OH-terminated α-cristobalite SiO2(101) with 4.9 OH nm⁻² as single silanols, reaction O-SiH3* + glycol → O-SiH2(OCH2CH2OH)* + H2 (co-reactant's ligand exchange; following O-H* + SiH3(NiPr2) → O-SiH3* + HNiPr2; the grafted Si is bonded to one O of the surface), 1.63 nm² cell by r²SCAN+rVV10 (remark: this method missed its lab check on barriers; a higher saddle may lie on the way) -> activation barrier (from the adsorbed state) 1.47 eV, transition-state energy (relative to the separated reactants) 0.38 eV, reverse barrier (from the adsorbed products) 1.95 eV
clean Si(111)-2×2 adatom surface, reaction In(CH3)3(g) → In(CH3)2* + CH3* (dissociative adsorption; In(CH3)2 goes to the Si rest atom and CH3 to the Si adatom) at an adatom and the nearest rest atom (bare Si and bare Si), 1.54 nm² cell by HSE06-D3(BJ)//r²SCAN+rVV10 (remark: r2SCAN+rVV10 missed its lab check on barriers) -> activation barrier (from the adsorbed state) 0.04 eV, transition-state energy (relative to the separated reactants) -1.23 eV, reverse barrier 1.89 eV
otherwise H-terminated Ge(110), reaction Si2H5* + H* → SiH2* + SiH4(g) (elimination from an adsorbed fragment; the group's SiH3 leaves with the other site's H) at two bonded surface atoms (Ge-Si2H5 and Ge-H), 1.36 nm² cell by rev-vdW-DF2//r²SCAN+rVV10 (remark: not checked against measurements) -> activation barrier 1.96 eV